[DD-PBE0 on HSE06 geometries] monoclinic HfO2 in P21/c, Ti on Hf's site next to a vacancy of O, charge +1, spin 1/2, on the O site with 3 Hf at a mean 2.08 Å, about C1 symmetry, nucleus: Hf with 7 O at 2.06 to 2.27 Å, 3.32 Å from the atom with the most spin (remark: hardly checked against measurements for such a metal; the isotropic part lacks core polarization): isotropic component of the ¹⁷⁷Hf hyperfine tensor = 11.3 MHz, ¹⁷⁷Hf dipolar HFC A_dip (A∥ = A_iso + 2A_dip) = 0.41 MHz